{"formula": "trigonal La₃PdGa₅O₁₄", "sg": "P321", "xc": "r2SCAN shifted to the HSE06 gap", "threshold energy for direct absorption of 1 per micrometer [eV]": 3.79, "computed onset energy in excess of the band gap Eg [eV]": 0.18, "threshold energy for direct absorption of 10 per micrometer [eV]": 4.54, "linear absorption coefficient (direct transitions, 589 nm) [per μm]": 0.00, "ideal PCE at 0.5 μm absorber thickness (direct transitions only) [%]": 0.3}
{"formula": "tetragonal YMnO₄", "sg": "I4₁/amd", "xc": "r2SCAN+U shifted to the HSE06 gap", "threshold energy for direct absorption of 1 per micrometer [eV]": 3.37, "computed onset energy in excess of the band gap Eg [eV]": 0.28, "threshold energy for direct absorption of 10 per micrometer [eV]": 3.45, "linear absorption coefficient (direct transitions, 589 nm) [per μm]": 0.00, "ideal PCE at 0.5 μm absorber thickness (direct transitions only) [%]": 1.8}
{"formula": "AgZnCl3", "sg": "C2/c", "xc": "r2SCAN+rVV10 shifted to the HSE06 gap", "threshold energy for direct absorption of 1 per micrometer [eV]": 4.45, "computed onset energy in excess of the band gap Eg [eV]": 0.70, "threshold energy for direct absorption of 10 per micrometer [eV]": 5.43, "linear absorption coefficient (direct transitions, 589 nm) [per μm]": 0.00, "ideal PCE at 0.5 μm absorber thickness (direct transitions only) [%]": 0.0}
{"formula": "tetragonal MgCd₂F₆", "sg": "P4₂/mnm", "xc": "r2SCAN shifted to the HSE06 gap", "threshold energy for direct absorption of 1 per micrometer [eV]": 6.68, "computed onset energy in excess of the band gap Eg [eV]": 0.77, "threshold energy for direct absorption of 10 per micrometer [eV]": 7.25, "linear absorption coefficient (direct transitions, 589 nm) [per μm]": 0.00, "ideal PCE at 0.5 μm absorber thickness (direct transitions only) [%]": 0.0}
{"formula": "BSeF", "sg": "C2/m", "xc": "r2SCAN+rVV10 shifted to the HSE06 gap", "threshold energy for direct absorption of 1 per micrometer [eV]": 3.69, "computed onset energy in excess of the band gap Eg [eV]": 0.85, "threshold energy for direct absorption of 10 per micrometer [eV]": 4.84, "linear absorption coefficient (direct transitions, 589 nm) [per μm]": 0.00, "ideal PCE at 0.5 μm absorber thickness (direct transitions only) [%]": 1.5}
{"formula": "trigonal CaRe₃(OH)₃S₄·3H₂O", "sg": "P3̄", "xc": "r2SCAN+rVV10 shifted to the HSE06 gap", "threshold energy for direct absorption of 1 per micrometer [eV]": 3.81, "computed onset energy in excess of the band gap Eg [eV]": 0.35, "threshold energy for direct absorption of 10 per micrometer [eV]": 3.90, "linear absorption coefficient (direct transitions, 589 nm) [per μm]": 0.00, "ideal PCE at 0.5 μm absorber thickness (direct transitions only) [%]": 0.3}
{"formula": "orthorhombic NaCdVO₄", "sg": "Cmcm", "xc": "r2SCAN shifted to the HSE06 gap", "threshold energy for direct absorption of 1 per micrometer [eV]": 4.85, "computed onset energy in excess of the band gap Eg [eV]": 0.15, "threshold energy for direct absorption of 10 per micrometer [eV]": 5.19, "linear absorption coefficient (direct transitions, 589 nm) [per μm]": 0.00, "ideal PCE at 0.5 μm absorber thickness (direct transitions only) [%]": 0.0}
{"formula": "monoclinic CaFeO₂Cl", "sg": "C2/m", "xc": "r2SCAN+U shifted to the HSE06 gap", "threshold energy for direct absorption of 1 per micrometer [eV]": 3.76, "computed onset energy in excess of the band gap Eg [eV]": 0.03, "threshold energy for direct absorption of 10 per micrometer [eV]": 3.96, "linear absorption coefficient (direct transitions, 589 nm) [per μm]": 0.00, "ideal PCE at 0.5 μm absorber thickness (direct transitions only) [%]": 0.4}
{"formula": "K2H2Se", "sg": "C2/c", "xc": "r2SCAN shifted to the HSE06 gap", "threshold energy for direct absorption of 1 per micrometer [eV]": 4.56, "computed onset energy in excess of the band gap Eg [eV]": 0.07, "threshold energy for direct absorption of 10 per micrometer [eV]": 4.64, "linear absorption coefficient (direct transitions, 589 nm) [per μm]": 0.00, "ideal PCE at 0.5 μm absorber thickness (direct transitions only) [%]": 0.0}
{"formula": "monoclinic K₂TiHF₇", "sg": "P2₁/m", "xc": "r2SCAN shifted to the HSE06 gap", "threshold energy for direct absorption of 1 per micrometer [eV]": 7.25, "computed onset energy in excess of the band gap Eg [eV]": 0.03, "threshold energy for direct absorption of 10 per micrometer [eV]": 7.32, "linear absorption coefficient (direct transitions, 589 nm) [per μm]": 0.00, "ideal PCE at 0.5 μm absorber thickness (direct transitions only) [%]": 0.0}
{"formula": "tetragonal BaAtF", "sg": "P4/nmm", "xc": "r2SCAN shifted to the HSE06 gap+SOC", "threshold energy for direct absorption of 1 per micrometer [eV]": 4.01, "computed onset energy in excess of the band gap Eg [eV]": 0.30, "threshold energy for direct absorption of 10 per micrometer [eV]": 4.69, "linear absorption coefficient (direct transitions, 589 nm) [per μm]": 0.00, "ideal PCE at 0.5 μm absorber thickness (direct transitions only) [%]": 0.1}
{"formula": "monoclinic trichlorosulfonium tetrachloroaluminate", "sg": "Pc", "xc": "r2SCAN+rVV10 shifted to the HSE06 gap", "threshold energy for direct absorption of 1 per micrometer [eV]": 4.09, "computed onset energy in excess of the band gap Eg [eV]": 0.02, "threshold energy for direct absorption of 10 per micrometer [eV]": 4.23, "linear absorption coefficient (direct transitions, 589 nm) [per μm]": 0.00, "ideal PCE at 0.5 μm absorber thickness (direct transitions only) [%]": 0.0}
{"formula": "triclinic C₂₄H₃₆N₂O₄S₂", "sg": "P1̄", "xc": "r2SCAN+rVV10 shifted to the HSE06 gap", "threshold energy for direct absorption of 1 per micrometer [eV]": 4.76, "computed onset energy in excess of the band gap Eg [eV]": 0.00, "threshold energy for direct absorption of 10 per micrometer [eV]": 4.85, "linear absorption coefficient (direct transitions, 589 nm) [per μm]": 0.00, "ideal PCE at 0.5 μm absorber thickness (direct transitions only) [%]": 0.0}
{"formula": "C10H4F4O2", "sg": "P-1", "xc": "r2SCAN+rVV10 shifted to the HSE06 gap", "threshold energy for direct absorption of 1 per micrometer [eV]": 5.36, "computed onset energy in excess of the band gap Eg [eV]": 0.25, "threshold energy for direct absorption of 10 per micrometer [eV]": 5.64, "linear absorption coefficient (direct transitions, 589 nm) [per μm]": 0.00, "ideal PCE at 0.5 μm absorber thickness (direct transitions only) [%]": 0.0}
{"formula": "orthorhombic C₂H₈B₂F₆LiNO", "sg": "Cmcm", "xc": "r2SCAN+rVV10 shifted to the HSE06 gap", "threshold energy for direct absorption of 1 per micrometer [eV]": 9.33, "computed onset energy in excess of the band gap Eg [eV]": 0.31, "threshold energy for direct absorption of 10 per micrometer [eV]": 10.37, "linear absorption coefficient (direct transitions, 589 nm) [per μm]": 0.00, "ideal PCE at 0.5 μm absorber thickness (direct transitions only) [%]": 0.0}
{"formula": "tetragonal NaAcCr₂O₈", "sg": "I4̄m2", "xc": "r2SCAN shifted to the HSE06 gap", "threshold energy for direct absorption of 1 per micrometer [eV]": 3.96, "computed onset energy in excess of the band gap Eg [eV]": 0.13, "threshold energy for direct absorption of 10 per micrometer [eV]": 4.31, "linear absorption coefficient (direct transitions, 589 nm) [per μm]": 0.00, "ideal PCE at 0.5 μm absorber thickness (direct transitions only) [%]": 0.0}
{"formula": "tetragonal Fr₃Mg₂F₇", "sg": "I4/mmm", "xc": "r2SCAN shifted to the HSE06 gap+SOC", "threshold energy for direct absorption of 1 per micrometer [eV]": 7.13, "computed onset energy in excess of the band gap Eg [eV]": 0.18, "threshold energy for direct absorption of 10 per micrometer [eV]": 8.28, "linear absorption coefficient (direct transitions, 589 nm) [per μm]": 0.00, "ideal PCE at 0.5 μm absorber thickness (direct transitions only) [%]": 0.0}
{"formula": "Sn6TaOF15", "sg": "Cc", "xc": "r2SCAN shifted to the HSE06 gap", "threshold energy for direct absorption of 1 per micrometer [eV]": 4.81, "computed onset energy in excess of the band gap Eg [eV]": 0.03, "threshold energy for direct absorption of 10 per micrometer [eV]": 5.19, "linear absorption coefficient (direct transitions, 589 nm) [per μm]": 0.00, "ideal PCE at 0.5 μm absorber thickness (direct transitions only) [%]": 0.0}
{"formula": "tetragonal K₅HBr₄", "sg": "I4/mmm", "xc": "r2SCAN+rVV10 shifted to the HSE06 gap", "threshold energy for direct absorption of 1 per micrometer [eV]": 4.73, "computed onset energy in excess of the band gap Eg [eV]": 0.44, "threshold energy for direct absorption of 10 per micrometer [eV]": 5.00, "linear absorption coefficient (direct transitions, 589 nm) [per μm]": 0.00, "ideal PCE at 0.5 μm absorber thickness (direct transitions only) [%]": 0.0}
{"formula": "rhombohedral RbTbSe₂", "sg": "R3̄m", "xc": "r2SCAN+rVV10 shifted to the HSE06 gap", "remark": "4f levels left out", "threshold energy for direct absorption of 1 per micrometer [eV]": 3.50, "computed onset energy in excess of the band gap Eg [eV]": 0.81, "threshold energy for direct absorption of 10 per micrometer [eV]": 3.57, "linear absorption coefficient (direct transitions, 589 nm) [per μm]": 0.00, "ideal PCE at 0.5 μm absorber thickness (direct transitions only) [%]": 0.9}
{"formula": "rosiaite-type strontium metaantimonate", "xc": "r2SCAN shifted to the HSE06 gap", "threshold energy for direct absorption of 1 per micrometer [eV]": 5.21, "computed onset energy in excess of the band gap Eg [eV]": 0.38, "threshold energy for direct absorption of 10 per micrometer [eV]": 5.71, "linear absorption coefficient (direct transitions, 589 nm) [per μm]": 0.00, "ideal PCE at 0.5 μm absorber thickness (direct transitions only) [%]": 0.0}
{"formula": "tetragonal magnesium thioaluminate", "sg": "I4̄", "xc": "r2SCAN shifted to the HSE06 gap", "threshold energy for direct absorption of 1 per micrometer [eV]": 4.97, "computed onset energy in excess of the band gap Eg [eV]": 0.52, "threshold energy for direct absorption of 10 per micrometer [eV]": 5.44, "linear absorption coefficient (direct transitions, 589 nm) [per μm]": 0.00, "ideal PCE at 0.5 μm absorber thickness (direct transitions only) [%]": 0.0}
{"formula": "monoclinic Ba₃Zn₆Si₄TeO₂₀", "sg": "C2/m", "xc": "r2SCAN shifted to the HSE06 gap", "threshold energy for direct absorption of 1 per micrometer [eV]": 5.59, "computed onset energy in excess of the band gap Eg [eV]": 0.88, "threshold energy for direct absorption of 10 per micrometer [eV]": 6.09, "linear absorption coefficient (direct transitions, 589 nm) [per μm]": 0.00, "ideal PCE at 0.5 μm absorber thickness (direct transitions only) [%]": 0.0}
{"formula": "monoclinic KNaHfO₃", "sg": "C2/c", "xc": "r2SCAN shifted to the HSE06 gap", "threshold energy for direct absorption of 1 per micrometer [eV]": 5.56, "computed onset energy in excess of the band gap Eg [eV]": 0.34, "threshold energy for direct absorption of 10 per micrometer [eV]": 6.66, "linear absorption coefficient (direct transitions, 589 nm) [per μm]": 0.00, "ideal PCE at 0.5 μm absorber thickness (direct transitions only) [%]": 0.0}